PBEsol run on alpha-tin (110) surface (space group #227), 6.9 Å film, hydrogen-capped finished: surface formation energy with respect to the bulk and H2 molecules = 0.473 J/m^2
PBE run on diamond-cubic germanium (111) surface, 16.6 Å film, hydrogen-capped finished: surface formation energy with respect to the bulk and H2 molecules = 0.297 J/m^2
PET-MAD-S 1.6 (machine-learned potential) run on SnGe (0001) surface (space group #166), 7.1 Å film, hydrogen-capped finished: surface formation energy with respect to the bulk and H2 molecules = 0.512 J/m^2
vdW-DF-cx run on diamond cubic Si (space group Fd-3m), (001) surface, 10.9 Å film, hydrogen-capped (remark: doubtful: it includes the strain energy of another functional's geometry) finished: surface formation energy with respect to the bulk and H2 molecules = 0.599 J/m^2
PET-MAD-S 1.6 (machine-learned potential) run on 3C-silicon carbide (110) surface (space group #216), 9.3 Å film, hydrogen-capped finished: surface formation energy with respect to the bulk and H2 molecules = 0.072 J/m^2
PET-OMat-S (machine-learned potential) run on cubic diamond (carbon), (111) slab, 16.5 Å film, hydrogen-capped finished: surface formation energy with respect to the bulk and H2 molecules = -1.003 J/m^2
r2SCAN run on SnSi3 (space group R3m), (11-20) surface, 8.1 Å film, hydrogen-capped finished: surface formation energy with respect to the bulk and H2 molecules = 0.107 J/m^2
PET-OMat-S (machine-learned potential) run on zinc-blende SiGe (space group F-43m), (110) surface, 9.9 Å film, hydrogen-capped finished: surface formation energy with respect to the bulk and H2 molecules = 0.157 J/m^2
LDA run on GeSi2 (11-20) surface (space group #156), 7.9 Å film, hydrogen-capped (remark: doubtful: it includes the strain energy of another functional's geometry) finished: surface formation energy with respect to the bulk and H2 molecules = 0.149 J/m^2
r2SCAN run on GeSi3 (010) surface (space group #44), 19.2 Å film, hydrogen-capped (remark: doubtful: it includes the strain energy of another functional's geometry) finished: surface formation energy with respect to the bulk and H2 molecules = 0.240 J/m^2
MACE-MPA-0 (machine-learned potential) run on Ge3Sn (10-10) surface (space group #164), 7.2 Å film, hydrogen-capped finished: surface formation energy with respect to the bulk and H2 molecules = 0.273 J/m^2
PBE run on SnSi5 (11-20) surface (space group #156), 4.0 Å film, hydrogen-capped (remark: doubtful: it includes the strain energy of another functional's geometry) finished: surface formation energy with respect to the bulk and H2 molecules = 0.108 J/m^2
r²SCAN+D3(BJ) run on Sn2GeSi (11-20) surface (space group #160), 6.4 Å film, hydrogen-capped (remark: doubtful: it includes the strain energy of another functional's geometry) finished: surface formation energy with respect to the bulk and H2 molecules = 0.461 J/m^2
SevenNet-l3i5 (machine-learned potential) run on SnSi2Ge3 (100) surface (space group #31), 4.1 Å film, hydrogen-capped finished: surface formation energy with respect to the bulk and H2 molecules = 0.370 J/m^2
PET-OMat-S (machine-learned potential) run on Si2GeSn (11-20) surface (space group #156), 4.1 Å film, hydrogen-capped finished: surface formation energy with respect to the bulk and H2 molecules = 0.151 J/m^2
PBE run on Ge3Si (11-20) surface (space group #156), 9.9 Å film, hydrogen-capped (remark: doubtful: it includes the strain energy of another functional's geometry) finished: surface formation energy with respect to the bulk and H2 molecules = 0.299 J/m^2